DFT results

- TaSi2 (P6222), interstitial F, under 1 bar each of HF and H2, if no compound forms: r²SCAN (remark: not checked against measurements) log10 of the fluorine solubility (atoms per host atom) at 100 °C -54.5, log10 of the fluorine solubility (atoms per host atom) at 400 °C -32.3, log10 of the fluorine solubility (atoms per host atom) at 800 °C -21.8